Calculated properties

* O vacancy with Mg in place of Hf beside it near the interface of amorphous HfO2 on amorphous SiO2, 1.2 Å into the a-HfO2 from interface 1: HSE06 (remark: one site in one model; a nearby site is lower; a lower state of another sort isn't counted; a lower structure may be missing; a hybrid's energy for a metal is a doubtful reference; not checked against measurements) passivation reaction energy (negative if exothermic) exchanging atoms with hcp Mg and hcp Hf (Fermi level at mid-gap of amorphous HfO2) 1.90 eV